[GGA-PBEsol] CoSi2, [11-2]-oriented open step edge on the (111) face, fluorite structure, unreconstructed, terrace ending in a whole Si-Co-Si layer, one layer high, from the vicinal (597) surface with terraces 13.2 Å wide, second lowest-energy edge termination in PBEsol at midway chemical potentials, whose least coordinated atom is Si with 5 neighbours, stoichiometric: lowering of the step energy by relaxation (per period) = 140 meV, number of missing neighbours per period (within 2.76 Å, beyond the terraces') = 4, step period = 6.51 Å, step height = 3.07 Å
[RPBE on r2SCAN+rVV10 geometries] a shorted capacitor of polar (Pca21) Hf0.5Zr0.5O2 (111) between Ir(111) electrodes, 6 cation planes thick, ordered alloy, fcc Ir strained to fit the film, abrupt single-domain model, polarization counted from cubic fluorite, with 1/2 O removed for each outermost cation at its top interface, polarized away from the top interface (remark: not checked against measurements): out-of-plane electric field in the film (negative if it opposes the polarization) = 1.8 MV/cm
[r2SCAN meta-GGA] Al segregant at the Σ3 (112)[1-10] STGB in bcc W, one solute atom per 0.74 nm² (remark: only its sign was checked against measurements): Rice-Wang change in the work of separation per solute atom (negative if embrittling) (solute at its most stable site on either fracture surface) = -1.21 eV, change in the work of separation per area (solute at its most stable site on either fracture surface) = -0.26 J/m²
[r2SCAN+rVV10] initially bare GaAs(110), after adsorbing 13.3 F per nm², 1.35 nm² cell (remark: a rebuilt layer, which a real surface needn't reach): mean Bader charge before the modification (surface Ga bonded to 1 F of the added atoms) = 0.73 e, mean Bader charge after the modification (surface Ga bonded to 1 F of the added atoms) = 1.04 e, mean length of the intact back bonds to As before the modification (surface Ga bonded to 1 F of the added atoms) = 2.460 Å, mean length of the intact back bonds to As after the modification (surface Ga bonded to 1 F of the added atoms) = 2.445 Å
[r2SCAN on HSE06 geometries] beta-Ga2O3 (C2/m), C on O's site next to Li on Ga's site, charge +1, spin 1/2, on the Ga site with 6 O at a mean 2.00 Å and the O site with 4 Ga at a mean 2.01 Å, about Cs symmetry, nucleus: O with 4 Ga at 1.85 to 2.09 Å, 3.87 Å from the atom with the most spin, mean of 2 alike (remark: this charge is never the stable one): quadrupole coupling eQVzz/h of ¹⁷O = -2.72 MHz, net spin on the atom (in its Voronoi cell) = 0.006 electrons
[B3LYP-D4/C-PCM] second transition state in the aqueous cleavage of the Ge-Ge bond of Ge(OH)3-GeH3 (a cluster model of germanium) by HF2⁻ with NH4⁺, 3 further explicit waters, etchant at 1 mol/L, its parts already together, associative path; at this point: Ge-Ge breaks: Ge-Ge distance (bond to the leaving group) = 3.605 Å, magnitude of the imaginary frequency = 65 cm-1
[r2SCAN meta-GGA] interstitial hydrogen in amorphous InGaZnO4 quenched at 270 K/ps, 168-atom sample no. 8, Fermi level at the conduction band minimum, against ½H2 (remark: a learned potential made the glass; the activation energy is too high, to judge by measurements): lowest formation energy plus long-range migration barrier (charge +1) = -0.02 eV
[rev-vdW-DF2] C in a subsurface interstitial site below the N-terminated (10-11) face of TaN in the ε phase, 1.2 C atoms/nm², most stable site up to 2.15 Å deep (remark: a host atom moved far off its site; metastable, as a structure with a displaced host atom lies lower): largest displacement of a host atom = 1.49 Å, strain energy of the host lattice = 2.00 eV
[HSE06 hybrid DFT] interstitial H near the Al2O3/In-terminated InP(001) interface, 0.7 Å into the amorphous Al2O3 from interface 2, the lower cation-terminated (001) face of InP against Al2O3, bonded to 1 O at charge +1, bonded to 1 In at charge -1, Fermi level at the VBM of InP, against H2 molecules (remark: one site in one model; includes a wider rearrangement of the stack; its depth differs with its charge; not checked against measurements): formation energy (charge +1) = -1.65 eV
[HSE06 on r2SCAN+rVV10 geometries] polar orthorhombic (Pca21) Hf0.5Zr0.5O2, (011) film at +2% biaxial strain, one quasi-random Hf16Zr16O64 cell, uniform polarization reversal through the tetragonal structure (remark: not checked against measurements; the tetragonal structure is distorted): switching barrier = 55.2 meV per formula unit
[DD-r2SCAN] ordered Hf0.5Zr0.5O2 (Pc), zirconium monovacancy complexed with an oxygen monovacancy, on the O site with 1 Hf + 2 Zr neighbours at a mean 2.11 Å, net spin 0 μB at charge 0 and 1 μB at charge -1 (remark: one charge is never the lowest (negative U); such values missed their lab check): vertical emission energy if radiative (electron capture at charge 0) = 0.50 eV
[r2SCAN+rVV10 on rescaled r2SCAN geometries] TiC (Fm-3m), chlorine at an interstitial site, Cl takes a site of C and pushes that atom out, under 1 bar of Cl2, if no compound forms (remark: not checked against measurements; the lowest interstitial has a host atom off its site, which may take a high barrier to reach): log10 of the solubility in Cl atoms per host atom (100 °C) = -52.8, log10 of the solubility in Cl atoms per host atom (400 °C) = -30.9, log10 of the solubility in Cl atoms per host atom (800 °C) = -20.6
[r2SCAN+rVV10] bare Al(111), Al atom (bonded to O and 2 C) of intact adsorbed AlMe2(OiPr), coverage 0.91 per nm²: bond length Al-O = 1.85 Å, bond length Al-C = 1.97 Å, height above the adsorbate-free surface's top heavy atom = 2.6 Å
[LAK on r2SCAN geometries] a-InGaZnO (In:Ga:Zn = 5:1:3), O atom (bonded to 4 In; 3.95 Å from the defect) at an O vacancy (charge 0; the missing O was bonded to 3 In and 1 Zn; nearest metals Zn at 1.7 Å, In at 2.0 Å, In at 2.2 Å, In at 2.8 Å and Zn at 3.0 Å) (remark: such values missed their lab check; a learned potential made the glass; it may ionize in a larger cell): quadrupole coupling C_Q of ¹⁷O = -2.12 MHz
[DD-PBE0 on HSE06 geometries] α-Al2O3 (R-3c), oxygen self-interstitial complexed with chlorine substituting for oxygen, charge 0, spin 1/2, about C1 symmetry, nucleus: O with 4 Al at 1.82 to 2.02 Å, 3.95 Å from the atom with the most spin (remark: this charge is never the stable one): isotropic ¹⁷O hyperfine coupling a = -26.8 MHz, axial ¹⁷O hyperfine coupling b (A∥ = a + 2b) = -6.03 MHz, quadrupole coupling eQVzz/h of ¹⁷O = 2.26 MHz, net spin on the atom (in its Voronoi cell) = 0.033 electrons
[HSE06 on r2SCAN geometries] In-Ga-O in the amorphous phase (In:Ga at. ratio 2:1), O atom (bonded to 3 Ga; 2.49 Å from the defect) at an O vacancy (charge 0; the missing O was bonded to 2 In and 1 Ga; nearest metals Ga at 1.7 Å, In at 1.9 Å, In at 2.4 Å, In at 3.0 Å and Ga at 3.1 Å) (remark: such values missed their lab check; a learned potential made the glass): quadrupole coupling C_Q of ¹⁷O = 5.88 MHz